DFT results

[r2SCAN] monoclinic CaRuPb₂O₆ (P2₁/c), neutral vacant O site (site 1 of 3), 40-atom cell, from the pure elements (remark: doubtful: it includes the strain energy of another functional's geometry): formation enthalpy = 2.3 eV
[r2SCAN] VTc (Pm-3m), (110) surface, 6.3 Å film: specific surface energy = 3.3 J/m²
[PBEsol] tetragonal La₂Ni₄AlP₃ (P4̄m2), neutral vacant La site, 30-atom cell, from the pure elements: formation enthalpy = 4.6 eV
[PET-MAD-S 1.6 (machine-learned potential)] monoclinic Ti₂TaAl₉ (C2/m) (remark: without LO-TO splitting): maximum zone-center phonon frequency (no LO-TO splitting) = 375 cm-1
[r2SCAN] RhCu2Al4 (Cmmm), Mn substituting for Cu, 1 in 8: DOS within ~0.4 eV of EF = 0.278 states/eV per atom
[MACE-MPA-0 (machine-learned potential)] rhombohedral Lu₄Zr₃TiO₁₄ (R3̄m): V/N = 13 Å³ per atom
[HSE06] MgVO3 (Cmcm), (110) surface, 14.0 Å film: specific surface energy = 1.3 J/m²
[r2SCAN] Y3ZnGa2 (P-3m1), (10-10) surface, 12.9 Å film: vacuum work function = 3.3 eV